Calculated properties

Calculations on orthorhombic CsAsTeO₆ (Imma) with DFT-r2SCAN yield a bulk elastic modulus of 146 GPa.
With r2SCAN+U, we obtain for orthorhombic iron(II) phosphite (Cmc2₁) a net magnetization of 0.00 μB per atom.